Calculated properties

We ran r2SCAN on As_In at the P core of the 30° Shockley partial dislocation in indium(III) phosphide (InP) in F-43m (Burgers vector 1/6⟨112⟩, line along ⟨110⟩, glide plane (111), core structure: glide set, with its core atoms paired along the line, one defect per 16.7 Å of line) and found that its distance between arsenic and its closest atom in the bulk, charge +1 is 2.47 Å, its Löwdin atomic charge on As in the bulk (q = +1) is 0.35 e and its Hirshfeld μ(As), bulk site, charge state +1 is 0.09 Bohr magnetons.